Simulation summary

Formula & Case & Method & Remark & ¹⁷O quadrupolar coupling constant C_Q [MHz] \\
\hline
a-InGaZnO$_{4}$ at a low density of 4.75 g/cm³ & O atom (bonded to 2 Ga and 2 Zn; 2.84 Å from the defect) at an O vacancy (charge 0; the missing O was bonded to 1 In, 1 Ga and 1 Zn; nearest metals In at 1.7 Å, Ga at 1.7 Å, Zn at 2.4 Å, Ga at 3.0 Å and Zn at 3.7 Å) & LAK on r²SCAN geometries & such values missed their lab check; a learned potential made the glass & 2.80 \\